Calculated properties

Compound	Space group	Case	Theory	Computed minimum direct energy gap [eV]
HgCs2ClBr3	Immm	-	HISS+SOC	3.646
InAlBi2	I-42d	(110) surface, 9.3 Å film	LAK	0.631